Q: What does r2SCAN ΔSCF on r2SCAN+rVV10 geometries give for a Sn atom (in C8H21N2Sn; bonded to 2 N and C, and to O of the surface) of the adsorbed product of the step O-H* + Sn(tBu)(NMe2)3 → O-Sn(tBu)(NMe2)2* + HNMe2 on α-cristobalite SiO2(101) slab with single (Q3) silanols at a coverage of 4.9 nm⁻² (θ = 0.61 nm⁻²) (remark: its lab check passed, but had no case like this; its calibration, in a metal, may not carry over; the product may have lower forms)?
A: The E_B(Sn 3d5/2) (adsorbate-free surface E_vac = 0, calibrated to one experimental line) is 492.47 eV.